{"compound": "Sc2HfGaC", "space_group": "P4/mmm, no. 123", "method": "r2SCAN", "size of the Hf NMR quadrupolar coupling CQ [MHz]": 5629, "highest nuclear quadrupole resonance frequency of hafnium [MHz]": 1206, "Vzz at the Ga nucleus [×10²¹ V/m²]": -0.44, "gallium electric field gradient (EFG) asymmetry parameter": 0.00, "size of the Ga NMR quadrupolar coupling CQ [MHz]": 1.80, "highest nuclear quadrupole resonance frequency of gallium [MHz]": 0.900}
{"compound": "Ag3I2Cl", "space_group": "P3m1, no. 156", "method": "r2SCAN+rVV10", "CBM effective mass [m₀]": 0.26}